Computed values

crystal	space group	system	functional	remark	result
monoclinic Al3Cu7	No. 8	-	DFT (LDA)	-	density of electronic states g(E) within roughly 0.2 eV on either side of the Fermi level 0.222 states/eV per atom
tetragonal Mn3Fe3Co2Pt2	No. 99	on the lattice of Mn3Fe3Co2Ni2	DFT-PBEsol	doubtful	density of electronic states g(E) within roughly 0.2 eV on either side of the Fermi level 1.271 states/eV per atom; spin polarisation of the electronic states near the Fermi level 17.86 %; maximum site-projected spin moment 2.053 μB
trigonal Ge2Te3	No. 162	-	rev-vdW-DF2	-	density of electronic states g(E) within roughly 0.2 eV on either side of the Fermi level 0.441 states/eV per atom
rhombohedral Zr2Ti2C3N	No. 166	-	SCAN+rVV10	-	density of electronic states g(E) within roughly 0.2 eV on either side of the Fermi level 0.218 states/eV per atom
YCoOsGe2	I-4m2	-	hybrid DFT (HSE06)	-	density of electronic states g(E) within roughly 0.2 eV on either side of the Fermi level 0.312 states/eV per atom
rhombohedral RuZrNbN2	No. 160	-3% uniaxial strain along [0001], other dimensions held	TM	-	density of electronic states g(E) within roughly 0.2 eV on either side of the Fermi level 0.578 states/eV per atom
tetragonal Fe5Ga2Si	No. 139	-0.75% biaxial strain in the (001) plane	DFT (r2SCAN)	-	density of electronic states g(E) within roughly 0.2 eV on either side of the Fermi level 0.995 states/eV per atom; spin polarisation of the electronic states near the Fermi level -47.02 %; maximum site-projected spin moment 2.558 μB
orthorhombic FeRhNi4	No. 38	+2% biaxial strain in the (001) plane	DFT-PBEsol	-	density of electronic states g(E) within roughly 0.2 eV on either side of the Fermi level 1.019 states/eV per atom; spin polarisation of the electronic states near the Fermi level -53.93 %; maximum site-projected spin moment 2.840 μB; average in-plane stress (σxx + σyy)/2 (tensile > 0) 7.245 GPa